Simulation summary

* Ca3RhIn in Fmmm, No. 69: r2SCAN meta-GGA interband contribution to ε2 at 0.5 eV 47, interband contribution to ε2 at 0.75 eV 30, interband contribution to ε2 at 1 eV 25, interband contribution to ε2 at 1.25 eV 23, interband contribution to ε2 at 1.5 eV 18, interband contribution to ε2 at 2 eV 12
* Pa6C5H in C2/m, No. 12: r2SCAN meta-GGA interband contribution to ε2 at 3 eV 14, interband contribution to ε2 at 5 eV 12